First-principles data

According to PBEsol on r2SCAN+rVV10 geometries, an unsupported 8-cation-layer HfO2 (100) slab cleaved from the tetragonal P42/nmc phase (orientation given for a 3.6 × 3.6 × 5.2 Å bulk cell, 1 × 2 nitrogen atoms replacing 1 × 3 oxygen atoms per 37 Å² cell on each face) (remark: not checked against measurements; it may have no barrier to the lower form; only metastable) has an E_surf (mean of both faces, relative to the crystal and free NH3 and H2O at 0 K) of 3.2 J/m2, an E − E_ref (ref.: bulk monoclinic P21/c with isolated NH3 and H2O at 0 K) of 1067.3 meV per cation and an absolute vacuum-level difference between the two surfaces of 0.00 eV.